First-principles data

r2SCAN+rVV10 predicts that a vacant O site at the 180° domain wall lying in the (100) plane of the polar o-phase (Pca2₁) of Hf$_{0.5}$Zr$_{0.5}$O$_{2}$ (with the tetragonal pattern reversed and the polar layers in register, cations ordered in planes that alternate along c, charge 0, defect at (0.25, 0.75, 0.25) of the non-polar parent's cell, 3-fold O site, one defect per 51 Å² of wall) (remark: not checked against measurements; the two domains differ here, though by symmetry they shouldn't) has an absolute energy difference between the two domains of 0.055 eV.